Calculated properties

According to HSE06+D3, ScClBr2 (C2/m) has a calculated band gap of 4.36 eV.
At the HSE06+D3(BJ) level, Sn2NbS6 (R-3) shows a calculated band gap of 0.00 eV.
At the HSE level, ordered Sr2SnTe0.5Se2.5 (C2/m) shows a calculated band gap of 1.85 eV.
According to HSE, AlNbN2 (I41/amd) has a calculated band gap of 0.00 eV.